DFT results

At the MACE-MPA-0 (machine-learned potential) level, HfSiN2O in Cm shows a shear modulus (Hill average) of 58.72 GPa, a Young's modulus (Hill average) of 146.3 GPa, a Poisson's ratio (Hill average) of 0.246, a longitudinal speed of sound in a polycrystal of 5.473 km/s, a transverse speed of sound in a polycrystal of 3.178 km/s and an elastic Debye temperature of 432.4 K.

According to MACE-MPA-0 (machine-learned potential), InAlNSb in P3m1 has a shear modulus (Hill average) of 20.83 GPa, a Young's modulus (Hill average) of 56.03 GPa, an elastic constant C11 of 75.37 GPa, an elastic constant C12 of 44.83 GPa, an elastic constant C13 of 48.49 GPa and an elastic constant C33 of 122.3 GPa.

According to PET-OMat-S (machine-learned potential), WTa5C2N4 in Cm, #8 has a shear modulus (Hill average) of 174.0 GPa, a Young's modulus (Hill average) of 437.9 GPa, a Poisson's ratio (Hill average) of 0.258, a longitudinal speed of sound in a polycrystal of 6.194 km/s, a transverse speed of sound in a polycrystal of 3.536 km/s and an elastic Debye temperature of 516.5 K.

According to MACE-MPA-0 (machine-learned potential), Pt2NiGe2 in Amm2 has a shear modulus (Hill average) of 49.49 GPa, a Young's modulus (Hill average) of 134.1 GPa, a Poisson's ratio (Hill average) of 0.355, a longitudinal speed of sound in a polycrystal of 4.152 km/s, a transverse speed of sound in a polycrystal of 1.968 km/s and an elastic Debye temperature of 264.7 K.

At the SevenNet-0 (machine-learned potential) level, L12 Pt3Ti in Pm-3m, #221 shows a shear modulus (Hill average) of 57.15 GPa, a Young's modulus (Hill average) of 158.6 GPa, an elastic constant C11 of 299.8 GPa, an elastic constant C12 of 202.3 GPa, an elastic constant C44 of 63.58 GPa and a Poisson's ratio (Hill average) of 0.387.

At the EAM (force field) level, CuNi4Co3 in P4mm, #99 shows a shear modulus (Hill average) of 73.90 GPa, a Young's modulus (Hill average) of 193.7 GPa, an elastic constant C11 of 297.8 GPa, an elastic constant C12 of 73.02 GPa, an elastic constant C13 of 142.9 GPa and an elastic constant C33 of 220.8 GPa.

At the GGA-PBEsol level, In3NPAs in Imm2 shows a shear modulus (Hill average) of 30.42 GPa, a Young's modulus (Hill average) of 80.61 GPa, a Poisson's ratio (Hill average) of 0.325, a Vickers hardness (empirical estimate) of 4.594 GPa, a longitudinal speed of sound in a polycrystal of 4.526 km/s and a transverse speed of sound in a polycrystal of 2.305 km/s.

According to PET-MAD-S 1.6+D3(BJ) (machine-learned potential), PtTiRb4Br12 in P-3m1, #164 has a shear modulus (Hill average) of 6.53 GPa, a Young's modulus (Hill average) of 17.16 GPa, an elastic constant C11 of 37.66 GPa, an elastic constant C12 of 12.00 GPa, an elastic constant C13 of 4.37 GPa and an elastic constant C33 of 26.43 GPa.

According to GGA-PBE, ordered Mg0.5Cd0.25Zn0.25O in P4/mmm, #123 has a shear modulus (Hill average) of 73.71 GPa, a Young's modulus (Hill average) of 189.2 GPa, an elastic constant C11 of 223.5 GPa, an elastic constant C12 of 108.4 GPa and an elastic constant C13 of 105.8 GPa.

At the SevenNet-l3i5 (machine-learned potential) level, Cs4F2ICl in P4/mbm shows a shear modulus (Hill average) of 4.06 GPa, a Young's modulus (Hill average) of 10.92 GPa, a highest zone-centre vibration of the computed cell of 200.7 cm⁻¹, an energy relative to the P4/m order of 9.777 meV/atom, a Poisson's ratio (Hill average) of 0.346 and a longitudinal speed of sound in a polycrystal of 2.098 km/s.

At the MACE-MPA-0 (machine-learned potential) level, ordered Sc0.8Ga0.2N in R-3m, #166 shows a shear modulus (Hill average) of 132.5 GPa, a Young's modulus (Hill average) of 325.7 GPa, an elastic constant C11 of 403.9 GPa, an elastic constant C12 of 113.5 GPa, an elastic constant C13 of 86.56 GPa and an elastic constant C33 of 421.7 GPa.

According to PET-OMat-S (machine-learned potential), Au3Fe3O8 in R32, #155 has a shear modulus (Hill average) of 24.34 GPa, a Young's modulus (Hill average) of 69.05 GPa, an elastic constant C11 of 172.9 GPa, an elastic constant C12 of 112.1 GPa, an elastic constant C13 of 134.6 GPa and an elastic constant C33 of 164.5 GPa.

At the PET-OMat-S+D3(BJ) (machine-learned potential) level, ordered InTe0.5Se0.5 in R3m, #160 shows a shear modulus (Hill average) of 14.33 GPa, a Young's modulus (Hill average) of 36.25 GPa, an elastic constant C11 of 56.28 GPa, an elastic constant C12 of 20.32 GPa, an elastic constant C13 of 12.27 GPa and an elastic constant C33 of 36.57 GPa.

At the MACE-MPA-0 (machine-learned potential) level, Pt3Co5SiGe3 in P3m1, #156 shows a shear modulus (Hill average) of 32.05 GPa, a Young's modulus (Hill average) of 90.95 GPa, an elastic constant C11 of 272.3 GPa, an elastic constant C12 of 214.8 GPa, an elastic constant C13 of 144.2 GPa and an elastic constant C33 of 198.6 GPa.

According to MACE-MPA-0 (machine-learned potential), Fe3NiSi8 in Pmmm has a shear modulus (Hill average) of 31.16 GPa and a Young's modulus (Hill average) of 87.50 GPa.

According to PET-OMAD-S (machine-learned potential), Al2ScB5P8 in Cm, #8 has a shear modulus (Hill average) of 59.24 GPa, a Young's modulus (Hill average) of 148.4 GPa, a Poisson's ratio (Hill average) of 0.253, a longitudinal speed of sound in a polycrystal of 7.915 km/s, a transverse speed of sound in a polycrystal of 4.553 km/s and an elastic Debye temperature of 616.5 K.

At the MACE-MPA-0 (machine-learned potential) level, SnGe3Se2Te2 in C2/m shows a shear modulus (Hill average) of 25.90 GPa and a Young's modulus (Hill average) of 66.14 GPa.

At the PBE+D3(BJ) level, SnS2 (stannic sulfide) in Fd-3m, #227 shows a shear modulus (Hill average) of 28.52 GPa, a Young's modulus (Hill average) of 70.03 GPa, an elastic constant C11 of 68.77 GPa, an elastic constant C12 of 29.88 GPa and an elastic constant C44 of 36.87 GPa.

According to SevenNet-0 (machine-learned potential), VTaTi2Si4 in Pmm2, #25 (remark: doubtful: it relaxed to a cell whose proportions differ from the given one's by over 8%) has a shear modulus (Hill average) of 46.10 GPa and a Young's modulus (Hill average) of 126.8 GPa.

According to MACE-MPA-0+D3(BJ) (machine-learned potential), LaLuSe3 in P21/m (remark: doubtful: it relaxed to a cell whose proportions differ from the given one's by over 8%) has a shear modulus (Hill average) of 22.17 GPa, a Young's modulus (Hill average) of 57.18 GPa, a Poisson's ratio (Hill average) of 0.289, a longitudinal speed of sound in a polycrystal of 3.358 km/s, a transverse speed of sound in a polycrystal of 1.828 km/s and an elastic Debye temperature of 201.0 K.

At the PET-MAD-S 1.6 (machine-learned potential) level, ordered Ta0.5Nb0.5As0.5P0.5 in Imm2, #44 shows a shear modulus (Hill average) of 97.21 GPa and a Young's modulus (Hill average) of 243.3 GPa.

According to GGA-PBEsol, antiperovskite PbSr3O has a shear modulus (Hill average) of 37.82 GPa, a Young's modulus (Hill average) of 89.56 GPa, an elastic constant C11 of 92.90 GPa, an elastic constant C12 of 24.45 GPa, an elastic constant C44 of 40.42 GPa and a Poisson's ratio (Hill average) of 0.184.

According to PET-OMat-S (machine-learned potential), NiRu3Si8 in Cmmm, #65 has a shear modulus (Hill average) of 46.43 GPa, a Young's modulus (Hill average) of 127.1 GPa, a Poisson's ratio (Hill average) of 0.369, a longitudinal speed of sound in a polycrystal of 6.395 km/s, a transverse speed of sound in a polycrystal of 2.914 km/s and an elastic Debye temperature of 397.9 K.

At the GFN1-xTB (tight binding) level, wurtzite gallium monophosphide in P6_3mc, #186 shows a shear modulus (Hill average) of 38.60 GPa, a Young's modulus (Hill average) of 97.64 GPa, an elastic constant C11 of 125.1 GPa, an elastic constant C12 of 47.26 GPa, an elastic constant C13 of 32.74 GPa and an elastic constant C33 of 146.6 GPa. Experiment gives GaP (F-43m) a shear modulus of 56 GPa (polycrystal, 298 K) and a Young's modulus of 140 GPa.